Simulation summary

Rb3TlF4 (Pm-3m) by r2SCAN => hole mass in the heaviest direction 0.71 mₑ, holes' distance to the next band at their edge 2.18 eV, electrons' least distance to the next band, among the states near their edge 0.89 eV, holes' least distance to the next band, among the states near their edge 2.03 eV, mean mass of the heavier carrier 0.74 mₑ, ratio of the heavier carrier's mean mass to the lighter one's 1.03
marcasite-type copper diselenide by PBEsol => phonon-limited resistivity at 300 K along the best direction 23.38 μΩ cm, ratio of the highest to the lowest resistivity by direction 1.24, phonon-limited resistivity at 77 K by Ziman's formula 5.02 μΩ cm, rise of the phonon-limited resistivity with temperature at 300 K 0.35 % per K, Drude lifetime of the electrons at 300 K 8.1 fs, plasma energy in PBEsol 4.83 eV [experiment: CuSe2 (phase not stated): plasma energy = 5.4 eV (approximate, free-carrier part with interband transitions removed, reflectivity Drude-oscillator fit)]
TaSbO4 (P-1) by r2SCAN => shear modulus 49.4 GPa, Young's modulus 123 GPa
erbium phosphate (Cmcm) by PBEsol => rise of pressure for each kelvin at fixed volume and 300 K by PBEsol 2.76 MPa/K, spread of the thermal expansion among the three axes at 300 K by PBEsol 11.0 10⁻⁶/K